[unimolecular rate theory on r²SCAN-D4//PBE0-D3(BJ)] gaseous ZnCl2, 10 Pa mixed with 100 Pa of N2 (remark: the same calculation in ωB97M-V missed its lab check on main-group rates): log10 of the upper limit to the total single-step unimolecular decomposition rate in s⁻¹ at 100 °C = -47.6, log10 of the upper limit to the total single-step unimolecular decomposition rate in s⁻¹ at 200 °C = -35.3, log10 of the upper limit to the total single-step unimolecular decomposition rate in s⁻¹ at 300 °C = -27.3, log10 of the upper limit to the total single-step unimolecular decomposition rate in s⁻¹ at 400 °C = -21.7